First-principles data

We ran LDA on a (100) film of Y2Mo2Ge2C (about 9 Å thick (on the ordered crystal's own axes)) and found that its work function is 3.78 eV.

We ran r2SCAN+SOC on a (10$\bar{1}$0)-oriented surface of trigonal Bi$_{2}$SY$_{3}$ [P$\bar{3}$m1] (film thickness 14.6 Å) and found that its work function is 3.34 eV.

We ran LDA on a (010) slab of Sc$_{6}$Se$_{5}$Si (t$_{film}$ ≈ 12 Å, surface ∥ parent {110}_cubic) and found that its work function is 3.33 eV.

When a (1 1 1)-oriented surface of cubic In$_{2}$NY$_{6}$ [Fm$\bar{3}$m] (film thickness 5.5 Å) is calculated with GGA-PBEsol, the work function is 3.66 eV.

We ran HSE06 on a (11$\bar{2}$0)-oriented surface of hexagonal Be$_{2}$Hf [P6/mmm] (film thickness 15.1 Å) and found that its work function is 4.30 eV.

We ran GGA-PBEsol on a (010) slab of CoGa$_{2}$Mg (approximately 7 Å thick, indexed in the ordered unit cell, with Sn on the outermost Ga sites) and found that its work function is 4.61 eV.

When Cl substituting for S (site 3 of 5) in a sheet of Hf3Ti2S10 (1 in 20) is calculated with GGA-PBEsol, the work function is 5.45 eV.

When the (100) surface of CoSn4 [P4/nbm] (12.4 Å film) is calculated with HSE06, the work function is 4.17 eV.